Calculated properties

| compound | symmetry | functional | result |
|---|---|---|---|
| Ni4InSb | Cmcm | DFT-r2SCAN | mean Bader atomic volume of nickel 12.1 Å3; mean Bader atomic volume of indium 18.7 Å3; mean Bader atomic volume of antimony 17.3 Å3 |
| YPd15Sn4 | P4/mmm | DFT-r2SCAN | mean Bader atomic volume of yttrium 13.1 Å3; mean Bader atomic volume of palladium 16.6 Å3; mean Bader atomic volume of tin 15.6 Å3 |